At the rev-vdW-DF2 level, cyclo[CCHCHCHCH] adsorbed on Si-terminated CoSi2(111) precovered with 2.0 Co(Cp) per nm² (cell cross-section 1.49 nm^2) shows a shortest C–Si bond length between adsorbate and surface of 1.89 Å, a shortest C–Co bond length between adsorbate and surface of 2.16 Å, a longest C-C bond length in the adsorbate of 1.49 Å and a C-H bond length of the adsorbed species of 1.09 Å.

At the rev-vdW-DF2 level, cyclo[CCHCHCHCH] adsorbed on Si-terminated C54-TiSi2(111) precovered with 2.2 Ti(Cp) per nm² (cell cross-section 1.82 nm^2) shows a shortest C–Si bond length between adsorbate and surface of 1.86 Å, a shortest C–Ti bond length between adsorbate and surface of 2.49 Å, a longest C-C bond length in the adsorbate of 1.46 Å and a C-H bond length of the adsorbed species of 1.09 Å.